Calculated properties

crystal  space group  system  measured  functional  remark  result
tetragonal Al2 As3 Ga1  I-4m2  (100) face, 4.0 Å film  -  PBE  doubtful: it includes the strain energy of another functional's geometry  surface energy 0.53 J/m²
In2SeS  P-3m1  sheet, 3 layers  -  HSE06@PBE  -  computed Eg (direct) 1.611 eV
tetragonal Ba2 Hf1 O6 Zr1  P4/mmm  F dopant on an O site (next to 2 Zr), 1 in 18  -  PBEsol  -  computed largest Eg near the Fermi energy 3.225 eV; computed energy separation between the highest filled and lowest empty states 0.000 eV
WMo3  R-3m  (0001) surface, 5.5 Å film  -  PBEsol  -  density of states N(E) averaged over approximately EF ± 0.2 eV 1.109 states/eV per atom
CoFe  Cmmm  (100) surface, 9.7 Å film  -  PBE  -  E_vac − EF 3.41 eV
monoclinic Al1 Ga4 In3 N8  Pm  -  -  HSE06  -  computed largest Eg near the Fermi energy 1.906 eV; computed energy separation between the highest filled and lowest empty states 1.906 eV
rhombohedral C1 Mo1 N1 Nb1  R3m  W dopant on a Mo site, 1 in 7  -  PBE  -  lattice parameter a 3.145 angstrom; cell parameter along the c axis 15.26 angstrom; doped-site bond distance d_avg, averaged over the 3 nearest neighbours 2.096 angstrom; ΔV/V (per-atom volumes) 0.064 %
monoclinic Nb1 S2 Se2 Sn1  Pm  sheet, 1 layer  -  MACE-MPA-0 (machine-learned potential)  doubtful: it includes the strain energy of another functional's geometry  enthalpy of formation -0.58 eV per atom
trigonal ordered Mg0.25Zn0.75O  P3m1  -  -  r2SCAN+rVV10  -  average volume per atom 11.7 Å³ per atom
Hf2GeSiO8  I-4m2  neutral O vacancy (next to 1 Ge), 36-atom cell  -  PBEsol  -  computed largest Eg near the Fermi energy 3.617 eV; computed energy separation between the highest filled and lowest empty states 3.617 eV
galena (lead sulphide)  Fm-3m  (001) face, 14.7 Å film  -  LAK  doubtful: it includes the strain energy of another functional's geometry  surface energy 0.23 J/m²
GaAlN2  P4/mmm  (110) surface, 16.6 Å film  -  optB88-vdW  -  CBM depth below vacuum 3.80 eV
2H-tin(IV) sulfide  -  -  band gap = 2.2 eV (CdI2 type, berndtite)  r2SCAN+rVV10  -  computed E_gap 1.52 eV
orthorhombic As1 Nb1 P1 Ta1  Imm2  (100) face, 8.4 Å film  -  PBE  -  E_vac − EF 4.70 eV
elemental silicon  -  -  a = 5.4 Å (approximate, rounded value), density = 2.33 g/cm³ (bulk)  PBE  -  lattice parameter a 5.468 angstrom; theoretical density 2.282 g/cm3; average nearest-neighbour interatomic distance 2.368 angstrom; average bond length from Si to its 4 closest atoms 2.368 angstrom
InAlN2  P3m1  -  -  PBEsol  -  enthalpy of formation -0.66 eV per atom